Sr2AgGa (Amm2, orthorhombic); mBEEF; E_form -0.36 eV atom⁻¹
Rb5NaSOTe (P4mm, tetragonal); HSE06; E_form -1.00 eV atom⁻¹